DFT results

With PBE, we obtain for orthorhombic SnSi₂ (Imma) (+3% shear, axes [100] and [001]) an electronic density of states near the Fermi level (within about 0.2 eV) of 0.137 states/eV per atom, an elastic strain energy of 3.465 meV atom⁻¹ and a σ_shear of 1.467 GPa.

Calculations on tetragonal Cs₂AgPCl₆ (P4/mmm) (external pressure of 6 GPa) with r²SCAN yield an electronic density of states near the Fermi level (within about 0.2 eV) of 0.123 states/eV per atom.